Simulation summary

PBEsol run on BiCoLa2Ca in P4/mmm, tetragonal, neutral Bi interstitial, 30-atom cell, chemical potentials of the pure elements finished: E_form = 1.42 eV
HSE06 run on Ga3Zn3V in R-3m, rhombohedral, neutral Zn antisite on the vanadium site, 28-atom cell, chemical potentials of the pure elements (remark: doubtful: it includes the strain energy of another functional's geometry) finished: E_form = 2.83 eV
r2SCAN run on Zn5Mg2O7 in Cm, monoclinic, neutral O vacancy (site 5 of 7), 28-atom cell, chemical potentials of the pure elements finished: E_form = 4.16 eV
HSE06 run on Al2Ti5CN2 in R-3m, rhombohedral, neutral C vacancy, 40-atom cell, chemical potentials of the pure elements (remark: doubtful: it includes the strain energy of another functional's geometry) finished: E_form = 3.29 eV